Compound & Space group & Method & Hyperbolic spectral bandwidth Δ(ħω) [eV] & Absorptive part ε$_2$ of the interband dielectric function averaged from 800 to 2500 nm \\
\hline
AgAu & Pmmn & r²SCAN & 0.00 & 15 \\